HSE06+D3(BJ) gives InSeF [C2/m] (remark: without LO-TO splitting) a highest Γ-point phonon frequency of 390 cm⁻¹.